Calculated properties

compound & space group & system & functional & remark & result \\
\hline
monoclinic ordered Y2Hf1.5Zr1.5O9 & No. 8 & - & GW (G₀W₀@r2SCAN) & - & calculated band-gap energy 4.48 eV \\
orthorhombic AlGaS2Se & No. 36 & - & B1WC & - & E_onset (α = 10 μm⁻¹) 4.187 eV; optical reflectivity at a wavelength of 589 nm 19.47 %; optical constant n at 589 nm 2.579; k at 589 nm 0.000; optical constant n at 193 nm 2.965; k at 193 nm 1.579 \\
orthorhombic Ba2IrPtIn4 & No. 38 & - & r2SCAN & - & cell volume per atom 26.7 Å³ per atom \\
beta-chromium phosphate & - & ferromagnetic (001) sheets with alternating magnetization & optB88-vdW & doubtful: it includes the strain energy of another functional's geometry & energy relative to the FM-initialized state -29.53 meV per Cr atom \\
La3GeS2 & C2/c & - & PET-OMAD-S (machine-learned potential) & - & modulus of rigidity (Hill average) 20.85 GPa; VRH Young's modulus 56.97 GPa; highest Γ-point phonon frequency of the simulation cell 242.3 cm^-1; ΔE relative to the Immm configuration 0.785 meV per atom; Poisson's ratio from the Hill-averaged bulk and shear moduli 0.366; polycrystalline P-wave velocity 4.135 km s⁻¹ \\
trigonal PbGe8Si3 & No. 156 & - & MACE-MPA-0 (machine-learned potential) & - & K_0 68 GPa \\
tetragonal V3NbMn2 & No. 123 & - & PBEsol & - & K_0 226 GPa \\
orthorhombic silver aluminum selenide (AgAlSe2) & No. 72 & - & HSE06 & doubtful: it relaxed to a cell whose proportions differ from the given one's by over 8% & E_f -0.72 eV per atom \\